First-principles data

With optB88-vdW, we obtain for cubic KPbCl3 (space group Pm-3m) a theoretical smallest direct gap of 2.162 eV.